Simulation summary

Formula, Functional, Remark, Reaction energy (each species adsorbed separately) [eV]
surface step BH2OC(CF3)(CHC(CF3)(O))* → BHOC(CF3)(CHC(CF3)(O))* + H* on the Ir(100) surface, optB88-vdW//rev-vdW-DF2, "not checked against measurements; a lower, chelated state may have been missed", -1.46
elementary step SiCl4* + * → SiCl3* + Cl* on Rh(100), optB88-vdW//rev-vdW-DF2, not checked against measurements, -2.03